Simulation summary

[TASK on r2SCAN geometries] ZnTe (F-43m) with 6.25% of the Te atoms replaced by I (1.1×10²¹ cm⁻³), periodic array of neutral dopants, at the undoped r2SCAN+rVV10 lattice, no spin-orbit coupling (remark: not checked against measurements): carrier group velocity at the Fermi surface divided by that of the pristine host band, corrected for the array's zone folding = 0.97, spectral weight of the band crossing EF after unfolding = 95 %, projection of the band onto I atoms at the Fermi surface = 3.8 %, projection of the pristine host band onto the atom the dopant replaces, at the Fermi surface = 2.9 %